Compound  System  Theory  Remark  Cl-Zr distance in the product between the atoms that were meant to bond [angstrom]
fluorinated monoclinic ZrO2(-111), with 18.0 F per nm²  ligand transfer F* + SnCl4 → Cl* + SnFCl3, which hands Cl to a top Zr atom (originally bonded to 5 F and 3 O), 1.33 nm² cell  r2SCAN+rVV10  the ligand ends on another atom; the starting site has a lower form; the surface is metastable, as it has a lower form  4.30